{"compound": "a-HfO₂ (6.7 OH/nm²)", "system": "tetrakis(dimethylamido)hafnium adsorbed on a full inhibitor layer of benzenethiol (bound by PhSH + OH* → C6H5S* + H2O; 4.2 per nm²), at a gas pressure of 10 Pa, in a 1.19 nm² simulation cell", "method": "transition-state theory on r2SCAN+rVV10", "remark": "not checked against measurements; one patch of a glass that a learned potential made; with estimated vibrations", "log10 of the equilibrium fractional coverage of the molecular (non-dissociated) precursor state at 250 °C, ignoring its reactions": -8.9}
{"compound": "a-Si₃N₄ with 4.3 NH₂/nm² and 4.3 NH/nm²", "system": "H2O adsorbed on a full inhibitor layer of pivalic acid (bound by tBuCOOH + NH2* → C5H9O2* + NH3; 3.4 per nm²), at a gas pressure of 10 Pa, in a 1.16 nm² simulation cell", "method": "transition-state theory on HSE06-D3(BJ)//r2SCAN+rVV10", "remark": "r2SCAN+rVV10 missed its lab check on layers' densities and losses; one patch of a glass that a learned potential made; the slab has a lower form", "log10 of the equilibrium fractional coverage of the molecular (non-dissociated) precursor state at 250 °C, ignoring its reactions": -9.3}
{"compound": "a-Ta₂O₅ (4.7 OH/nm²)", "system": "H2O adsorbed on a full inhibitor layer of (dimethylamino)trimethylsilane (bound by SiMe3(NMe2) + H* → SiC3H9* + C2H7N; 3.9 per nm²), at a gas pressure of 10 Pa, in a 1.27 nm² simulation cell", "method": "transition-state theory on ωB97M-V//r2SCAN+rVV10", "remark": "r2SCAN+rVV10 missed its lab check on layers' densities and losses; one patch of a glass that a learned potential made; the slab has a lower form", "log10 of the equilibrium fractional coverage of the molecular (non-dissociated) precursor state at 250 °C, ignoring its reactions": -5.5}
{"compound": "bare tungsten(110)", "system": "MoOF4 adsorbed on a full inhibitor layer of acetylacetone (enol) (bound by Hacac → C5H7O2* + ½ H2; 2.7 per nm²), at a gas pressure of 10 Pa, in a 1.48 nm² simulation cell", "method": "transition-state theory on r2SCAN+rVV10", "remark": "not checked against measurements; the adsorbed precursor is ionized, so this holds only at about one per cell; with estimated vibrations", "log10 of the equilibrium fractional coverage of the molecular (non-dissociated) precursor state at 400 °C, ignoring its reactions": -4.2}
{"compound": "bare copper(111)", "system": "MoO2Br2 adsorbed, at a gas pressure of 10 Pa, in a 0.88 nm² simulation cell", "method": "transition-state theory on optB88-vdW//r2SCAN+rVV10", "remark": "not checked against measurements", "log10 of the equilibrium fractional coverage of the molecular (non-dissociated) precursor state at 250 °C, ignoring its reactions": -3.0}
{"compound": "a-SiO₂ (4.1 OH/nm²)", "system": "RuO4 adsorbed on a full inhibitor layer of CF3COOH (bound by CF3COOH + OH* → C2O2F3* + H2O; 3.4 per nm²), less one molecule per cell,, at a gas pressure of 10 Pa, in a 1.45 nm² simulation cell", "method": "transition-state theory on HSE06-D3(BJ)//r2SCAN+rVV10", "remark": "not checked against measurements; one patch of a glass that a learned potential made; the slab has a lower form; with estimated vibrations", "log10 of the equilibrium fractional coverage of the molecular (non-dissociated) precursor state at 250 °C, ignoring its reactions": -7.4}
{"compound": "unpassivated (010)-oriented NiSi (Pnma axes, with b the smallest lattice constant)", "system": "(dimethylamino)trimethylsilane adsorbed, at a gas pressure of 10 Pa, in a 1.13 nm² simulation cell", "method": "transition-state theory on r2SCAN+rVV10", "remark": "not checked against measurements; the slab has a lower form", "log10 of the equilibrium fractional coverage of the molecular (non-dissociated) precursor state at 250 °C, ignoring its reactions": -0.9}
{"compound": "bare ruthenium(0001)", "system": "tetraisopropoxohafnium adsorbed on a full inhibitor layer of (dimethylamino)trimethylsilane (bound by SiMe3(NMe2) → SiC5H14N* + ½ H2; 1.9 per nm²), at a gas pressure of 10 Pa, in a 1.57 nm² simulation cell", "method": "transition-state theory on r2SCAN+rVV10", "remark": "not checked against measurements; with estimated vibrations", "log10 of the equilibrium fractional coverage of the molecular (non-dissociated) precursor state at 250 °C, ignoring its reactions": -12.8}
{"compound": "a-Al₂O₃ (7.2 OH/nm²)", "system": "HfCl4 adsorbed on a full inhibitor layer of (dimethylamino)trimethylsilane (bound by SiMe3(NMe2) + H* → SiC3H9* + C2H7N; 2.7 per nm²), less one molecule per cell,, at a gas pressure of 10 Pa, in a 1.11 nm² simulation cell", "method": "transition-state theory on HSE06-D3(BJ)//r2SCAN+rVV10", "remark": "not checked against measurements; one patch of a glass that a learned potential made; the slab has a lower form; with estimated vibrations", "log10 of the equilibrium fractional coverage of the molecular (non-dissociated) precursor state at 250 °C, ignoring its reactions": 0.0}
{"compound": "bare molybdenum(110)", "system": "MoOCl4 adsorbed on a full inhibitor layer of acetic acid (bound by AcOH → C2H3O* + O* + ½ H2; 3.9 per nm²), at a gas pressure of 10 Pa, in a 1.54 nm² simulation cell", "method": "transition-state theory on optB88-vdW//r2SCAN+rVV10", "remark": "not checked against measurements; with estimated vibrations", "log10 of the equilibrium fractional coverage of the molecular (non-dissociated) precursor state at 400 °C, ignoring its reactions": -0.9}
{"compound": "bare (100) face of TiN", "system": "MoO2Cl2 adsorbed on a full inhibitor layer of pivalic acid (bound by tBuCOOH → C5H9O2* + ½ H2; 3.9 per nm²), at a gas pressure of 10 Pa, in a 1.78 nm² simulation cell", "method": "transition-state theory on rev-vdW-DF2//r2SCAN+rVV10", "remark": "not checked against measurements; the adsorbed precursor is ionized, so this holds only at about one per cell; the reference layer relaxed to a lower form; with estimated vibrations", "log10 of the equilibrium fractional coverage of the molecular (non-dissociated) precursor state at 400 °C, ignoring its reactions": -9.4}
{"compound": "hydroxylated monoclinic ZrO2(-111), with 4.5 bridging OH per nm²", "system": "tetrakis(dimethylamido)hafnium adsorbed on a full inhibitor layer of butanal (bound by butanal + H* → C4H9O*; 3.0 per nm²), less one molecule per cell,, 1.33 nm² cell, gas at 10 Pa", "method": "transition-state theory on rev-vdW-DF2//r2SCAN+rVV10", "remark": "not checked against measurements; with estimated vibrations", "log10 of the equilibrium fractional coverage of the molecular (non-dissociated) precursor state at 250 °C, ignoring its reactions": -7.4}